B19 WIr(100) surface (space group Pmma), sites: 1 by RPA, on RPBE's structures → E_ads(F) from the RPA -0.75 eV
NbBe (space group Cmcm) by r2SCAN → calculated density 6.36 g/cm3, cohesive energy Ec 5.26 eV per atom, DOS at the Fermi level 0.765 per eV per atom